{"formula": "D0a TiCu3", "case": "at the r2SCAN equilibrium geometry, lattice constants ordered a < c < b", "xc": "PBEsol + Boltzmann transport with a constant mean free path", "remark": "the same calculation in r2SCAN missed its lab check; the mean Hall coefficient's sign depends on the scattering that is assumed; so anisotropic that a polycrystal's value can lie far from the mean", "ordinary Hall coefficient R_0 at 295 K in a weak field parallel to a (negative for electron-like carriers) [×10⁻¹⁰ m³/C]": -0.339, "ordinary R_H (B ∥ b, B → 0, 295 K) [×10⁻¹⁰ m³/C]": 1.06, "low-field ordinary Hall coeff. (295 K, B ∥ c, n-type negative) [×10⁻¹⁰ m³/C]": 1.23, "directionally averaged low-field Hall coefficient R_0 at T = 295 K [×10⁻¹⁰ m³/C]": 0.648}
{"formula": "Zr5InPb3", "sg": "P63/mcm", "case": "r2SCAN structure", "xc": "PBEsol + Boltzmann transport with a constant mean free path", "remark": "the same calculation in r2SCAN missed its lab check; so anisotropic that a polycrystal's value can lie far from the mean", "ordinary Hall coefficient R_0 at 295 K in a weak field parallel to a (negative for electron-like carriers) [×10⁻¹⁰ m³/C]": -2.41, "low-field ordinary Hall coeff. (295 K, B ∥ c, n-type negative) [×10⁻¹⁰ m³/C]": -0.209, "directionally averaged low-field Hall coefficient R_0 at T = 295 K [×10⁻¹⁰ m³/C]": -1.68}
{"formula": "LuNi2Si2", "sg": "I4/mmm", "case": "r2SCAN-relaxed structure", "xc": "r2SCAN + Boltzmann transport with a constant mean free path", "remark": "this method missed its lab check; the bands' parts of the mean Hall coefficient nearly cancel, so unequal scattering could change even its sign", "ordinary Hall coefficient R_0 at 295 K in a weak field parallel to a (negative for electron-like carriers) [×10⁻¹⁰ m³/C]": 0.534, "low-field ordinary Hall coeff. (295 K, B ∥ c, n-type negative) [×10⁻¹⁰ m³/C]": -0.674, "directionally averaged low-field Hall coefficient R_0 at T = 295 K [×10⁻¹⁰ m³/C]": 0.131}
{"formula": "Hf6CoBi2", "sg": "P-62m", "case": "r2SCAN-relaxed structure", "xc": "r2SCAN + Boltzmann transport with a constant mean free path", "remark": "this method missed its lab check; so anisotropic that a polycrystal's value can lie far from the mean", "ordinary Hall coefficient R_0 at 295 K in a weak field parallel to a (negative for electron-like carriers) [×10⁻¹⁰ m³/C]": -2.14, "low-field ordinary Hall coeff. (295 K, B ∥ c, n-type negative) [×10⁻¹⁰ m³/C]": 37.1, "directionally averaged low-field Hall coefficient R_0 at T = 295 K [×10⁻¹⁰ m³/C]": 10.9}